compound  space group  theory  formation enthalpy [eV atom⁻¹]
Mg4CdO5  I-4, No. 82  r²SCAN  -2.55